First-principles data

Compound & Symmetry & Case & Functional & Result \\
\hline
rock-salt MgO & - & S substituting for O, neutral & DFT (PBEsol) & on-site force constant of S (in any direction) 19.6 eV/Å² \\
rutile GeO2 & P4_2/mnm & S substituting for O, neutral & DFT (r2SCAN) & on-site force constant of S (softest direction) 4.7 eV/Å²; on-site force constant of S (intermediate direction) 28.5 eV/Å²; on-site force constant of S (stiffest direction) 45.0 eV/Å² \\